Computed values

r2SCAN+rVV10 on rescaled r2SCAN geometries predicts that an argon interstitial (Ar_i) in titanium monosilicide in Pnma, No. 62 (at 1 bar Ar, assuming no compound formation) (remark: not checked against measurements; the small cell strains the interstitial, raising its energy) has a base-10 logarithm of the solid solubility of argon at 100 °C in atoms per matrix atom of -145.9, a base-10 logarithm of the solid solubility of argon at 400 °C in atoms per matrix atom of -84.2 and a base-10 logarithm of the solid solubility of argon at 800 °C in atoms per matrix atom of -55.5.